Simulation summary

compound & symmetry & method & result \\
\hline
Cs$_{2}$SeI$_{4}$ & I4/mmm & r²SCAN & theoretical density 3.826 g/cm³; average nearest-neighbor distance ⟨d$_{NN}$⟩ 3.155 Å; cell length a 8.457 Å; c-axis length 10.35 Å; average Cs-site bond length (8 nearest neighbors) 3.956 Å \\
ScNbO$_{4}$ (scandium niobate) & I4$_{1}$/a & r²SCAN & theoretical density 5.092 g/cm³; average nearest-neighbor distance ⟨d$_{NN}$⟩ 1.932 Å; cell length a 5.005 Å; c-axis length 10.51 Å; d$_{min}$(Nb–any atom) 1.885 Å \\
GaAl$_{4}$N$_{4}$As & Imm2 & r²SCAN & theoretical density 4.101 g/cm³; average nearest-neighbor distance ⟨d$_{NN}$⟩ 1.970 Å; cell length a 3.270 Å; unit cell dimension b 3.272 Å; c-axis length 23.35 Å; average N-site bond length (4 nearest neighbors) 1.937 Å \\
BaTiF6 & Fm-3m & r²SCAN & theoretical density 2.785 g/cm³; average nearest-neighbor distance ⟨d$_{NN}$⟩ 1.963 Å; cell length a 8.936 Å; average Ti-site bond length (6 nearest neighbors) 1.872 Å \\